Relaxed structures from a DFT study of Mo on Si's site at the 30° Shockley partial in Si (Fd-3m)

They can include metastable forms and reference structures, such as a clean host or a free molecule. Learned potentials proposed many of the starting structures, and made any amorphous part.

The defect in the dipole's cell (MoSi575, charge +2, net moment 0.3 μB), relaxed in r2SCAN:
576
Lattice="20.5541 -18.8822 0.9265 19.5229 18.8822 -0.7957 0 0 15.3992" pbc="T T T"
Si 11.99 9.03 -0.322
Si 27.571 9.813 -0.259
Si 16.498 5.891 -0.153
Si 25.388 6.664 -0.162
Si 25.365 9.014 -0.18
Si 14.223 9.831 -0.22
Si 14.239 12.208 -0.219
Si 16.551 3.534 -0.081
Si 23.231 3.528 -0.054
Si 23.175 5.881 -0.116
Si 18.724 6.669 -0.121
Si 18.703 9.027 -0.144
Si 20.928 9.805 -0.136
Si 20.935 12.163 -0.115
Si 23.155 12.946 -0.137
Si 16.485 12.966 -0.138
Si 16.534 15.328 -0.079
Si 23.189 15.303 -0.075
Si 21.021 2.741 -0.037
Si 18.779 16.11 -0.041
Si 12.379 -0.41 0.143
Si 18.921 -0.395 0.087
Si 14.552 0.39 0.072
Si 21.129 0.387 0.072
Si 12.421 -2.777 0.267
Si 25.758 -2.752 0.27
Si 28.09 -6.664 0.409
Si 10.288 -6.035 0.437
Si 10.282 -3.726 0.436
Si 30.323 -5.845 0.509
Si 30.336 -3.458 0.459
Si 8.05 -6.734 0.554
Si 5.873 -2.776 0.665
Si 32.593 -2.696 0.803
Si 5.949 -0.395 0.837
Si 3.783 0.408 0.923
Si 39.489 -0.399 1.021
Si 37.276 0.402 1.043
Si 32.777 -0.342 1.193
Si 4.062 2.762 1.155
Si 6.33 3.527 1.238
Si 6.378 5.892 1.318
Si 33.109 3.626 1.431
Si 33.138 5.96 1.489
Si 8.626 6.645 1.518
Si 10.875 9.836 1.578
Si 9.181 -0.624 1.715
Si 10.95 2.694 1.68
Si 30.91 2.886 1.703
Si 13.136 5.88 1.679
Si 28.692 6.738 1.652
Si 15.351 9.04 1.719
Si 28.687 9.071 1.652
Si 13.175 3.517 1.764
Si 26.542 3.548 1.821
Si 19.843 5.883 1.815
Si 26.503 5.9 1.76
Si 15.365 6.675 1.753
Si 22.061 6.663 1.809
Si 22.036 9.017 1.788
Si 17.585 9.814 1.774
Si 24.254 9.796 1.754
Si 24.251 12.146 1.773
Si 17.598 12.175 1.79
Si 19.83 12.954 1.815
Si 17.681 2.748 1.868
Si 24.347 2.745 1.876
Si 19.899 3.527 1.878
Si 19.878 15.313 1.878
Si 22.104 16.104 1.869
Si 15.601 -0.396 2.046
Si 22.265 -0.402 1.999
Si 28.813 -0.386 1.986
Si 11.243 0.368 2.039
Si 17.808 0.394 2.011
Si 24.464 0.392 1.977
Si 17.946 -16.12 2.078
Si 20.177 -15.323 2.063
Si 20.239 -12.965 2.148
Si 20.179 -3.534 2.12
Si 15.727 -2.75 2.132
Si 22.397 -2.755 2.129
Si 15.827 -12.15 2.205
Si 22.469 -12.183 2.166
Si 15.826 -9.802 2.233
Si 22.487 -9.821 2.199
Si 18.042 -9.023 2.195
Si 24.72 -9.045 2.246
Si 18.018 -6.669 2.183
Si 24.709 -6.682 2.227
Si 13.572 -5.9 2.246
Si 20.236 -5.89 2.174
Si 13.527 -3.547 2.195
Si 26.903 -3.534 2.232
Si 26.94 -5.897 2.306
Si 9.166 -2.884 2.327
Si 29.125 -2.713 2.31
Si 30.874 0.614 2.263
Si 29.201 -9.855 2.402
Si 11.388 -9.055 2.358
Si 11.376 -6.718 2.376
Si 31.45 -6.666 2.461
Si 6.941 -5.963 2.5
Si 6.958 -3.622 2.543
Si 33.695 -5.901 2.639
Si 33.743 -3.536 2.702
Si 7.247 0.362 2.693
Si 36.006 -2.771 2.792
Si 2.701 -0.407 2.831
Si 0.505 0.399 2.865
Si 36.271 -0.414 2.991
Si 34.108 0.396 3.041
Si 7.475 2.703 3.148
Si 34.201 2.768 3.294
Si 32.03 6.727 3.432
Si 9.746 3.43 3.536
Si 9.752 5.822 3.477
Si 11.992 9.025 3.529
Si 29.788 3.724 3.583
Si 29.793 6.031 3.574
Si 11.987 6.645 3.578
Si 14.23 9.811 3.638
Si 27.579 9.817 3.603
Si 14.254 12.177 3.648
Si 14.319 2.739 3.732
Si 27.655 2.765 3.739
Si 16.493 5.893 3.7
Si 23.181 5.884 3.737
Si 18.722 6.669 3.731
Si 25.391 6.677 3.69
Si 18.702 9.028 3.706
Si 25.367 9.027 3.674
Si 20.928 9.808 3.715
Si 20.938 12.167 3.735
Si 23.163 12.947 3.713
Si 16.493 12.952 3.722
Si 21.026 2.743 3.815
Si 16.545 3.532 3.773
Si 23.233 3.53 3.796
Si 16.55 15.311 3.789
Si 23.207 15.307 3.772
Si 18.787 16.104 3.819
Si 18.956 -0.393 3.933
Si 25.524 -0.404 3.941
Si 21.161 0.39 3.921
Si 27.693 0.398 3.883
Si 21.27 -16.118 3.98
Si 16.883 -15.309 4.03
Si 23.513 -15.326 4.011
Si 19.059 -2.748 4.034
Si 12.227 -0.425 4.049
Si 14.442 0.389 3.954
Si 16.922 -12.954 4.109
Si 23.577 -12.965 4.093
Si 19.141 -12.171 4.082
Si 19.149 -9.813 4.115
Si 21.372 -9.034 4.12
Si 21.352 -6.677 4.108
Si 16.906 -5.889 4.109
Si 23.578 -5.901 4.137
Si 16.849 -3.536 4.057
Si 23.525 -3.545 4.075
Si 12.415 -2.771 4.125
Si 25.745 -2.752 4.118
Si 25.819 -12.192 4.16
Si 25.844 -9.824 4.184
Si 14.717 -9.023 4.167
Si 14.695 -6.674 4.159
Si 12.511 -9.825 4.252
Si 28.084 -9.046 4.3
Si 28.093 -6.666 4.254
Si 10.243 -5.91 4.296
Si 30.33 -5.848 4.348
Si 10.223 -3.55 4.301
Si 30.345 -3.459 4.288
Si 8.044 -6.721 4.415
Si 5.913 -2.801 4.511
Si 32.632 -2.742 4.624
Si 6.117 -0.435 4.629
Si 3.903 0.387 4.731
Si 30.938 0.605 4.722
Si 32.999 -0.41 4.94
Si 39.507 -0.41 4.919
Si 37.325 0.4 4.96
Si 4.078 2.751 4.995
Si 6.341 3.515 5.072
Si 33.14 3.619 5.242
Si 6.384 5.884 5.159
Si 33.148 5.955 5.323
Si 30.948 2.853 5.39
Si 8.63 6.641 5.363
Si 10.874 9.835 5.427
Si 10.921 2.681 5.546
Si 13.126 5.87 5.535
Si 28.699 6.722 5.533
Si 28.692 9.059 5.521
Si 13.158 3.502 5.619
Si 26.504 5.899 5.612
Si 15.358 6.666 5.61
Si 15.35 9.032 5.581
Si 22.036 9.017 5.641
Si 17.585 9.807 5.629
Si 24.254 9.792 5.611
Si 24.247 12.143 5.632
Si 17.603 12.168 5.649
Si 29.002 -0.365 5.722
Si 24.347 2.742 5.73
Si 17.687 2.75 5.717
Si 19.905 3.529 5.729
Si 26.541 3.547 5.655
Si 19.846 5.885 5.666
Si 22.065 6.664 5.661
Si 19.834 12.952 5.668
Si 19.886 15.31 5.734
Si 22.115 16.105 5.716
Si 17.831 0.396 5.837
Si 17.964 -16.115 5.934
Si 20.187 -15.317 5.921
Si 15.633 -0.397 5.854
Si 22.256 -0.403 5.877
Si 24.456 0.389 5.863
Si 20.242 -12.959 5.999
Si 22.47 -12.175 6.018
Si 15.834 -12.149 6.047
Si 22.49 -9.814 6.049
Si 18.043 -9.023 6.045
Si 18.016 -6.669 6.037
Si 20.234 -5.891 6.027
Si 13.533 -3.552 6.044
Si 20.177 -3.535 5.972
Si 15.732 -2.751 5.974
Si 22.394 -2.757 5.981
Si 11.087 0.349 5.989
Si 15.828 -9.801 6.081
Si 24.724 -9.037 6.097
Si 24.717 -6.673 6.075
Si 13.577 -5.904 6.088
Si 26.952 -5.886 6.15
Si 26.921 -3.519 6.07
Si 29.157 -2.699 6.14
Si 11.39 -9.062 6.181
Si 11.379 -6.726 6.176
Si 29.202 -9.858 6.25
Si 31.447 -6.665 6.31
Si 9.139 -2.874 6.306
Si 6.936 -5.969 6.366
Si 6.94 -3.628 6.429
Si 33.695 -5.915 6.493
Si 33.746 -3.555 6.553
Si 36.003 -2.773 6.646
Si 2.764 -0.407 6.649
Si 7.081 0.392 6.644
Si 0.567 0.397 6.709
Si 36.218 -0.41 6.868
Si 34.044 0.431 6.89
Si 9.135 -0.62 6.956
Si 7.444 2.721 7.018
Si 34.188 2.784 7.135
Si 9.744 5.829 7.332
Si 32.04 6.722 7.27
Si 9.729 3.441 7.392
Si 29.852 3.543 7.383
Si 29.847 5.902 7.409
Si 11.982 6.649 7.43
Si 11.99 9.029 7.381
Si 25.396 6.658 7.548
Si 25.367 9.01 7.53
Si 14.226 9.82 7.496
Si 27.578 9.796 7.462
Si 14.246 12.193 7.515
Si 14.33 2.737 7.578
Si 27.67 2.76 7.566
Si 16.55 3.535 7.621
Si 23.24 3.528 7.65
Si 16.497 5.893 7.551
Si 23.18 5.88 7.591
Si 18.723 6.67 7.582
Si 18.702 9.028 7.56
Si 20.927 9.806 7.567
Si 20.933 12.164 7.59
Si 23.153 12.947 7.567
Si 16.491 12.956 7.574
Si 16.546 15.315 7.646
Si 23.188 15.304 7.63
Si 27.879 0.423 7.67
Si 21.028 2.74 7.67
Si 18.788 16.107 7.671
Si 21.287 -16.117 7.83
Si 12.376 -0.411 7.843
Si 18.923 -0.395 7.794
Si 25.662 -0.404 7.76
Si 14.549 0.39 7.773
Si 21.134 0.386 7.782
Si 16.881 -15.311 7.88
Si 23.526 -15.327 7.854
Si 23.583 -12.966 7.938
Si 19.141 -12.17 7.933
Si 16.843 -3.534 7.909
Si 23.536 -3.537 7.92
Si 19.053 -2.749 7.886
Si 16.922 -12.954 7.956
Si 25.825 -12.197 8.005
Si 19.151 -9.812 7.965
Si 25.847 -9.827 8.031
Si 14.713 -9.029 8.017
Si 21.375 -9.032 7.971
Si 14.685 -6.679 8.011
Si 21.359 -6.673 7.956
Si 16.897 -5.888 7.961
Si 23.586 -5.896 7.984
Si 12.42 -2.778 7.968
Si 25.765 -2.756 7.96
Si 12.499 -9.815 8.098
Si 28.085 -9.046 8.149
Si 28.092 -6.665 8.102
Si 10.287 -6.035 8.139
Si 10.28 -3.726 8.137
Si 30.336 -3.455 8.135
Si 30.328 -5.846 8.199
Si 8.053 -6.744 8.27
Si 5.871 -2.775 8.369
Si 32.624 -2.763 8.471
Si 5.944 -0.394 8.543
Si 3.777 0.408 8.633
Si 33.01 -0.438 8.788
Si 39.529 -0.407 8.759
Si 37.331 0.398 8.807
Si 4.061 2.762 8.858
Si 6.329 3.528 8.939
Si 6.376 5.893 9.018
Si 33.152 3.607 9.111
Si 33.151 5.948 9.166
Si 8.625 6.646 9.219
Si 30.964 2.822 9.317
Si 10.873 9.841 9.278
Si 9.18 -0.623 9.414
Si 10.948 2.694 9.38
Si 13.134 5.88 9.38
Si 28.733 6.655 9.36
Si 15.35 9.037 9.433
Si 28.708 9.018 9.368
Si 13.172 3.517 9.464
Si 26.578 3.518 9.506
Si 19.842 5.882 9.516
Si 26.524 5.875 9.47
Si 15.363 6.673 9.459
Si 22.061 6.663 9.511
Si 22.036 9.017 9.49
Si 17.583 9.813 9.48
Si 24.253 9.794 9.458
Si 24.252 12.145 9.475
Si 17.597 12.174 9.504
Si 19.828 12.954 9.521
Si 31.072 0.494 9.609
Si 17.68 2.746 9.569
Si 24.368 2.737 9.58
Si 19.9 3.527 9.579
Si 19.877 15.312 9.591
Si 22.103 16.105 9.576
Si 15.596 -0.399 9.746
Si 22.293 -0.403 9.7
Si 28.911 -0.425 9.664
Si 11.241 0.368 9.739
Si 17.804 0.392 9.711
Si 24.511 0.386 9.666
Si 17.964 -16.116 9.784
Si 20.189 -15.321 9.769
Si 20.243 -12.962 9.848
Si 20.184 -3.533 9.819
Si 15.726 -2.753 9.832
Si 22.406 -2.756 9.827
Si 15.837 -12.154 9.898
Si 22.472 -12.181 9.866
Si 15.828 -9.804 9.929
Si 22.489 -9.819 9.898
Si 18.045 -9.023 9.893
Si 24.722 -9.044 9.946
Si 18.02 -6.669 9.882
Si 24.711 -6.681 9.924
Si 13.572 -5.906 9.945
Si 20.239 -5.888 9.874
Si 13.526 -3.552 9.894
Si 26.907 -3.541 9.92
Si 26.943 -5.903 10.003
Si 9.166 -2.883 10.027
Si 29.14 -2.751 10.012
Si 29.199 -9.853 10.104
Si 11.393 -9.068 10.053
Si 11.375 -6.727 10.074
Si 31.443 -6.658 10.165
Si 6.941 -5.961 10.203
Si 6.958 -3.621 10.245
Si 33.681 -5.877 10.359
Si 33.706 -3.501 10.443
Si 7.248 0.366 10.393
Si 35.985 -2.767 10.498
Si 2.704 -0.407 10.551
Si 0.51 0.398 10.6
Si 36.22 -0.41 10.72
Si 34.034 0.394 10.801
Si 7.475 2.705 10.849
Si 34.204 2.767 10.995
Si 32.069 6.715 11.124
Si 9.746 3.432 11.236
Si 9.751 5.824 11.177
Si 11.989 9.03 11.231
Si 29.841 3.611 11.254
Si 29.86 5.964 11.314
Si 11.986 6.649 11.278
Si 14.223 9.824 11.344
Si 27.585 9.801 11.295
Si 14.317 2.737 11.43
Si 16.492 5.888 11.4
Si 23.185 5.879 11.433
Si 18.719 6.667 11.43
Si 25.398 6.664 11.389
Si 18.702 9.026 11.407
Si 25.371 9.017 11.372
Si 20.927 9.807 11.415
Si 14.238 12.198 11.361
Si 20.939 12.166 11.436
Si 23.163 12.948 11.413
Si 16.481 12.964 11.427
Si 21.031 2.741 11.512
Si 27.671 2.738 11.463
Si 16.543 3.529 11.471
Si 23.243 3.525 11.493
Si 16.526 15.326 11.5
Si 23.21 15.308 11.474
Si 18.77 16.107 11.524
Si 18.959 -0.395 11.627
Si 25.555 -0.419 11.647
Si 27.768 0.336 11.613
Si 21.167 0.388 11.612
Si 21.271 -16.117 11.69
Si 16.885 -15.307 11.732
Si 23.513 -15.324 11.716
Si 19.06 -2.75 11.733
Si 12.225 -0.428 11.747
Si 14.439 0.387 11.652
Si 16.924 -12.951 11.809
Si 23.576 -12.965 11.795
Si 19.143 -12.168 11.782
Si 19.151 -9.81 11.815
Si 21.376 -9.03 11.82
Si 21.358 -6.671 11.808
Si 16.906 -5.891 11.808
Si 23.587 -5.897 11.837
Si 16.849 -3.538 11.756
Si 23.536 -3.538 11.775
Si 12.414 -2.774 11.824
Si 25.772 -2.766 11.823
Mo 30.174 1.134 11.778
Si 25.817 -12.191 11.861
Si 12.512 -9.83 11.949
Si 25.842 -9.824 11.885
Si 14.721 -9.03 11.866
Si 14.694 -6.679 11.858
Si 28.08 -9.046 12.002
Si 28.085 -6.668 11.957
Si 10.245 -5.915 11.994
Si 10.223 -3.554 11.999
Si 30.329 -3.472 12.002
Si 8.047 -6.73 12.11
Si 30.316 -5.852 12.054
Si 5.913 -2.795 12.209
Si 32.533 -2.578 12.306
Si 6.125 -0.432 12.33
Si 3.915 0.389 12.436
Si 32.448 -0.134 12.481
Si 39.459 -0.406 12.637
Si 37.257 0.402 12.691
Si 4.081 2.753 12.698
Si 6.344 3.518 12.773
Si 33.146 3.654 12.942
Si 6.385 5.886 12.86
Si 33.156 5.984 13.042
Si 8.631 6.644 13.064
Si 10.873 9.842 13.128
Si 10.922 2.68 13.245
Si 13.125 5.87 13.233
Si 28.707 6.697 13.237
Si 28.697 9.044 13.207
Si 31.022 2.787 13.298
Si 13.158 3.502 13.318
Si 26.507 5.883 13.309
Si 15.358 6.666 13.308
Si 15.349 9.031 13.276
Si 22.036 9.016 13.336
Si 17.583 9.809 13.326
Si 24.253 9.793 13.303
Si 24.248 12.143 13.326
Si 17.601 12.171 13.344
Si 17.685 2.747 13.413
Si 24.351 2.74 13.428
Si 19.903 3.527 13.423
Si 26.557 3.527 13.384
Si 19.844 5.883 13.361
Si 22.063 6.662 13.354
Si 19.832 12.953 13.365
Si 19.883 15.312 13.429
Si 22.113 16.105 13.413
Si 17.83 0.394 13.531
Si 17.946 -16.115 13.643
Si 20.175 -15.318 13.626
Si 15.632 -0.399 13.55
Si 22.258 -0.405 13.563
Si 29.094 -0.31 13.559
Si 24.462 0.389 13.562
Si 20.237 -12.959 13.702
Si 22.468 -12.173 13.719
Si 22.491 -9.811 13.749
Si 18.046 -9.02 13.745
Si 18.018 -6.667 13.736
Si 20.236 -5.889 13.726
Si 13.533 -3.555 13.742
Si 20.179 -3.534 13.671
Si 15.732 -2.753 13.673
Si 22.398 -2.757 13.681
Si 11.09 0.349 13.688
Si 15.844 -12.141 13.751
Si 15.831 -9.795 13.784
Si 24.726 -9.031 13.798
Si 24.723 -6.664 13.779
Si 13.577 -5.908 13.787
Si 26.943 -3.494 13.789
Si 11.392 -9.068 13.879
Si 11.379 -6.73 13.874
Si 26.96 -5.87 13.856
Si 29.189 -2.667 13.869
Si 29.201 -9.855 13.952
Si 31.438 -6.657 14.013
Si 9.142 -2.874 14.004
Si 6.935 -5.964 14.054
Si 6.942 -3.625 14.122
Si 33.663 -5.843 14.18
Si 33.677 -3.452 14.231
Si 35.951 -2.739 14.34
Si 2.761 -0.407 14.343
Si 7.089 0.393 14.343
Si 0.563 0.398 14.399
Si 35.999 -0.366 14.542
Si 33.729 0.452 14.543
Si 9.14 -0.621 14.657
Si 7.448 2.723 14.718
Si 34.132 2.777 14.865
Si 9.746 5.829 15.03
Si 32.035 6.736 14.988
Si 9.732 3.441 15.092
Si 29.833 5.945 15.139
Si 11.984 6.65 15.128
Si 29.835 3.598 15.16
Si 14.331 2.737 15.276
Si 27.663 2.755 15.309
Si 27.812 0.407 15.393
Si 21.283 -16.117 15.528
Si 25.611 -0.403 15.478
Si 16.844 -15.318 15.581
Si 23.524 -15.326 15.554
Si 23.581 -12.966 15.637
Si 19.133 -12.175 15.635
Si 16.843 -3.533 15.608
Si 23.533 -3.539 15.624
Si 19.053 -2.749 15.584
Si 16.91 -12.96 15.664
Si 25.824 -12.196 15.704
Si 19.147 -9.816 15.666
Si 25.846 -9.826 15.732
Si 14.714 -9.024 15.719
Si 21.372 -9.034 15.671
Si 14.685 -6.675 15.712
Si 21.356 -6.675 15.657
Si 16.898 -5.887 15.66
Si 23.582 -5.897 15.687
Si 12.499 -9.803 15.805
Si 28.083 -9.045 15.85
